We ran LDA on S_Cl (site 4 of 4) in W2NCl8 (P-1, triclinic) (site fraction 1/24) (remark: doubtful: the average over energy may be far from the value at the Fermi level itself, and can even change the other way) and found that its density of electronic states g(E) within roughly 0.4 eV on either side of the Fermi level is 0.464 states/eV per atom.